LiCuAl2 (Fm-3m) was studied in r²SCAN, where its K0 equals 89 GPa.
ThCl2 (P63/mmc) was studied in HSE06+D3, where its atomic volume equals 26.4 Å^3/atom.
the EuPt2Si2 (103) surface (I4/mmm) was studied in r²SCAN (remark: on (103), nearest to Si), where its r2SCAN energy of CH4 fragments coadsorbed on neighboring sites equals 0.48 eV.
NaSn6Ge24MoTe32 (Cm) was studied in HSE, where its calculated E_gap equals 0.40 eV.
Ag3AsSe4 (I-42m) was studied in r²SCAN, where its E_f equals -0.10 eV per atom.
Ca5Mg4N6 (C2/m) was studied in r²SCAN, where its atomic volume equals 14.2 Å^3/atom.
Tm7P3S6 (P-31m) was studied in r²SCAN+rVV10 (remark: 4f levels left out), where its calculated E_gap equals 0.68 eV.
Within RPBE, the Co4Ge (10-110) surface (R-3m) is found to have an adsorption energy of atomic nitrogen at the GGA-RPBE level of -0.57 eV, an adsorption energy of atomic oxygen at the GGA-RPBE level of -0.01 eV and a ΔE_N* − ΔE_O* (RPBE) of -0.56 eV.
A neutral calcium vacancy in CaRh3Ga2 (P6/mmm) (Ca-rich limit) was studied in r²SCAN, where its defect formation enthalpy ΔHf equals 4.09 eV.
Within r²SCAN, the Si25C23 (10-10) surface (P3m1) is found to have a surface formation energy of 2.18 J m⁻².
Sc6HfNb5O24 (P-1) was studied in r²SCAN, where its K0 equals 148 GPa.
Within r²SCAN, MgPa2O6 (P-31m) is found to have a total magnetic moment per atom of 0.00 Bohr magnetons per atom.
Within r²SCAN+rVV10, the NaSnP (10-11) surface (R-3m) is found to have a surface formation energy of 0.30 J m⁻².
Ac4Bi2MgO4 (I4/mmm) was studied in r²SCAN, where its E_f equals -2.62 eV per atom.
Within r²SCAN, the (11-1) surface plane of Y8AlSi2O16(AsO4) (P1) is found to have a surface formation energy of 1.08 J m⁻².
SrNd2Ga2O7 (Cc) was studied in r²SCAN, where its E_f equals -2.93 eV per atom.